| crystal | system | functional | remark | differential permittivity along b averaged over fields from −1 to +1 MV/cm | polarization change ΔP along b under a field of 1 MV/cm applied in the stiffer sense [μC/cm²] | W_st (1 MV/cm, E ∥ b, stiffer sense) [J/cm³] | induced polarization along b at 1 MV/cm for the field polarity with the larger response [μC/cm²] | energy storage density at 1 MV/cm along b, in the softer direction [J/cm³] |
|---|---|---|---|---|---|---|---|---|
| perovskite SrTiO3 with 1 In substituting for Ti and 1 H interstitial per 8 formula units | lowest arrangement found, stress-free, space group P1, pseudocubic axes a ≤ b ≤ c, single domain at 0 K and fixed strain | DFT (LDA) | the same calculation in r2SCAN+rVV10 missed its lab check; the cell is polar, so this may be a frozen ferroelectric's response; omits the quantum motion that keeps real SrTiO3 non-polar | 89.4 | 7.51 | 3.39 | 8.15 | 3.75 |